Simulation summary

a-InGaZnO4 cooled at a rate of 3 × 10¹² K/s, O atom (neighbours Ga at 1.91 Å (which has 4 O), In at 2.20 Å (4 O), In at 2.22 Å (6 O), In at 2.25 Å (5 O); 2.92 Å from the defect) at an O vacancy holding two H (charge 0; as two H on metals; the missing O was bonded to 3 Ga; nearest metals Ga at 1.6 Å, Ga at 2.1 Å, Ga at 2.8 Å, Ga at 2.9 Å and Zn at 3.3 Å) | HSE06 ΔSCF on r2SCAN geometries (remark: not checked against measurements; a learned potential made the glass; includes a lasting rearrangement of the glass) | core-electron binding energy shift ΔCEBE of O 1s from the O mean in the defect-free film 0.25 eV